{"formula": "Li7VAs4", "sg": "C2/c", "xc": "GGA-PBEsol", "shortest Li–neighbor distance in the first coordination shell [Å]": 2.532, "distance from Li to its farthest first-shell neighbor [Å]": 3.084}